DFT results

According to DFT-LDA, anatase-phase TiO2 ((112)-oriented film under -0.5% biaxial strain, space group C2/c) (remark: not checked against measurements) has a strain energy relative to the stress-free cell of 1.1 meV per formula unit and a mean in-plane stress (positive if tensile) of -1.1 GPa.